* SnGe2S3 [Pnma]: r2SCAN+rVV10 density ρ 4.49 g/cc, decomposition energy (negative if stable) 28 meV per atom, cohesive energy 3.80 eV atom⁻¹
* Ta₉S [P4/nmm, no. 129]: DFT-r2SCAN depth of the highest occupied state below the vacuum level in an isolated layer 3.97 eV, vacuum level difference across the freestanding monolayer 0.00 eV, theoretical band gap shift of the free-standing single layer relative to the bulk 0.00 eV, net magnetic moment per unit area of a freestanding monolayer 0 μB per nm², energy of exfoliation 13.2 meV Å⁻²
* Ir₂RuPdTe₈ (301̄) [P2₁/m, no. 11]: r2SCAN+rVV10 specific surface energy 0.75 J m-2
* Hf₇Sr₁₆TlO₃₂ [P2/m, no. 10]: DFT-r2SCAN elastic shear modulus 54 GPa, elastic modulus 142 GPa
* AlY₂SiO₅N [C2, no. 5]: an estimate of Ce³⁺'s light (r2SCAN+U ΔSCF and a learned potential's force constants) Ce(III) luminescence Stokes shift (est.) 0.30 eV, estimated FWHM of each of the two Ce³⁺ emission bands at 300 K 227 meV
* ZnPt₈ [R3̄, no. 148]: DFT-r2SCAN volume 15.1 Å³/atom
* AlCdMgAgTe₄ [I4̄, no. 82]: HSE06+D3 theoretical VBM–CBM gap 2.21 eV
* AlTaCo₂ (111) [P4/mmm, no. 123]: DFT-r2SCAN specific surface energy 2.42 J m-2
* LuOF [P4/nmm, no. 129]: DFT-HSE06 theoretical smallest direct band-gap energy Eg,dir 6.46 eV, theoretical E_gap with SO coupling 6.25 eV
* Al₃BC [P6₃mc, no. 186]: DFT-HSE06 theoretical VBM–CBM gap 0.61 eV
* AuCs₄I₃ [Im3̄m, no. 229]: r2SCAN+rVV10 volume 44.9 Å³/atom
* SnSe [R3m]: r2SCAN+rVV10 density ρ 6.07 g/cc, decomposition energy (negative if stable) 40 meV per atom, cohesive energy 3.52 eV atom⁻¹ [expt.: SnSe (Pnma): density = 6.18 g/cm³ (theoretical (fully dense) density), cohesive energy = 619 kJ/mol, or 3.21 eV per atom (heats of formation)]
* Li2CaZrF8 [I-4]: DFT-HSE06 E_f -3.72 eV atom⁻¹
* Zn₂GeTe₄ [I4̄2m, no. 121]: r2SCAN+rVV10 elastic shear modulus 20 GPa, elastic modulus 50 GPa
* Mg2WMoN4 [Pbcm], (001) surface: DFT-r2SCAN E_vac − E_VBM 3.58 eV
* PtCo₃N [Pm3̄m, no. 221]: DFT-r2SCAN largest atom-resolved magnetic moment 1.70 μ_B, saturation magnetization 1.20 T, Fermi-level spin polarization magnitude 84 %, energy of the lowest non-ferromagnetic order relative to the ferromagnetic state 81 meV per magnetic atom